{"formula": "Pt4S2Se5Te", "sg": "P3m1", "case": "neutral Pt vacancy (site 3 of 4), 36-atom cell, from the pure elements", "xc": "rVV10", "energy of formation [eV]": 2.9}